1. Cr(110) on HfO2(001) (baddeleyite structure): r2SCAN+rVV10 with HSE06 band edges electron injection barrier 1.55 eV
2. La2O2Br (I4/mmm): r2SCAN+rVV10 mean atomic volume 21.6 Å³/atom
3. tetragonal CuGaS2(101) covered by cubic KBr(110), lattice match 2: r2SCAN+rVV10 with HSE06 band edges valence band offset (film relative to the substrate) -2.23 eV, conduction band offset (film relative to the substrate) 1.10 eV
4. Mo0.5W0.5Se2 on PtTe2: r2SCAN+rVV10 with HSE06 band edges conduction band offset (top layer relative to the bottom layer) 0.223 eV
5. cubic PtAl(100) grown on orthorhombic AlGaN2(110) [wurtzite (10-10)], lattice match 2: r2SCAN+rVV10 shortest nearest-neighbor distance across the interface 1.90 Å, interface dipole potential step ΔV 0.0276 eV
6. scheelite CaWO4(001) grown on cubic CaO(100): r2SCAN+rVV10 W_sep 0.556 J m⁻², shortest nearest-neighbor distance across the interface 2.32 Å, interface dipole potential step ΔV 1.80 eV
7. sodalite-type Ca4Al6O13(100) covered by cubic NaCl(100): r2SCAN+rVV10 with HSE06 band edges valence band offset (film relative to the substrate) -0.304 eV, conduction band offset (film relative to the substrate) 0.785 eV
8. orthorhombic Rb2ZnCl4(001) covered by cubic NaCl(110): r2SCAN+rVV10 with HSE06 band edges valence band offset (film relative to the substrate) 0.727 eV, conduction band offset (film relative to the substrate) 1.45 eV
9. tetragonal MgF2(110) grown on fluorite-type HgF2(111): r2SCAN+rVV10 W_sep 0.974 J m⁻², shortest nearest-neighbor distance across the interface 1.90 Å, interface dipole potential step ΔV 0.598 eV
10. Fm-3m CaO(100) on Fm-3m YN(100), fit 2: r2SCAN+rVV10 with HSE06 band edges valence band offset (film relative to the substrate) -1.88 eV, conduction band offset (film relative to the substrate) 2.36 eV
11. Fm-3m MgO(100) on Pm-3m Ca3BiN(100): r2SCAN+rVV10 with HSE06 band edges valence band offset (film relative to the substrate) -4.57 eV, conduction band offset (film relative to the substrate) 1.41 eV
12. interface of Hg0.4375Zn0.5625Te with Hg0.375Cd0.625Se0.625Te0.375 on CdTe(110): HSE06 with spin–orbit coupling conduction band offset (second layer relative to the first layer) -0.530 eV, valence band offset (first layer relative to the second layer) 0.302 eV, calculated band gap of the first layer 0.485 eV, calculated band gap of the second layer 0.258 eV
13. fluorite CaF2(111) grown on tetragonal BaO2(110), lattice match 3: r2SCAN+rVV10 W_sep 0.458 J m⁻², shortest nearest-neighbor distance across the interface 2.46 Å, interface dipole potential step ΔV 1.16 eV
14. Pca21 ZrO2(210) on Immm CsS(011): r2SCAN+rVV10 W_sep 0.998 J m⁻², shortest nearest-neighbor distance across the interface 2.71 Å, interface dipole potential step ΔV 1.88 eV
15. rhombohedral LaCuO3(01-12) grown on cubic YbHg(110): r2SCAN+rVV10 W_sep 5.90 J m⁻², shortest nearest-neighbor distance across the interface 2.09 Å, contact potential difference (CPD) 2.75 eV
16. monoclinic LaVO4(010) covered by ε-GaSe(0001), lattice match 2: r2SCAN+rVV10 with HSE06 band edges valence band offset (film relative to the substrate) 2.61 eV, conduction band offset (film relative to the substrate) -0.731 eV